Simulation summary

monoclinic hafnium dioxide, C substitutional on O paired with a La substitutional on Hf, O site with Hf coordination number 3 and average bond distance 2.08 Å, supercell moment 1 μB for charge +2, 2 μB for charge +1, metastable atomic arrangement for charge +1 by DD-r2SCAN (remark: it has rearranged away from the named sites; one charge is never the lowest (negative U); from an extrapolated curve; such barriers missed their lab check, and real ones can be far lower) => classical e⁻ capture barrier (CCD curve crossing, q_initial = +2) 0.31 eV